Calculated properties

We ran PET-OMat-S (machine-learned potential) on a neutral Ti-site vacancy in NTi [P6$_3$/mmc] (nitrogen-rich, 36 atoms/cell) and found that its formation energy is 0.94 eV.